Q: What does r2SCAN+rVV10 give for a free-standing (001) slab of antipolar orthorhombic (Pbca) ZrO2 with 8 cation layers (10.1 x 5.3 x 5.1 Å reference cell for hkl, uncovered surfaces) (remark: not checked against measurements)?
A: The longitudinal surface stress along the 5.26 Å edge of the surface cell (negative if compressive) is 0.79 N/m, the transverse surface stress (90° to the 5.26 Å cell axis, tensile > 0) is 1.08 N/m and the abs. shear surface stress (along the 5.26 Å cell axis) is 0.00 N/m.